r2SCAN+U predicts that CoGeTeO6 (P-31c) (at 300 K) has a median mean free path of heat-carrying phonons of 52 nm, a median velocity of the phonons responsible for heat conduction of 3.4 km/s and a median heat-carrier lifetime of 14 ps.